First-principles data

Within HSE06, the N–vacancy complex (N_O–V_O) in disilicon dinitride oxide (space group Cmc2_1, No. 36) (charge +2, spin 1/2, about Cs symmetry, nucleus: O with 2 Si at 1.61 to 1.63 Å, 5.18 Å from the atom with the most spin, mean of 2 alike) is found to have a principal ¹⁷O hyperfine value (smallest in size) of -1.87 MHz, a principal ¹⁷O hyperfine value (middle in size) of -1.92 MHz, a principal ¹⁷O hyperfine value (largest in size) of -3.14 MHz and a core-polarization part of the isotropic ¹⁷O hyperfine coupling of 0.24 MHz.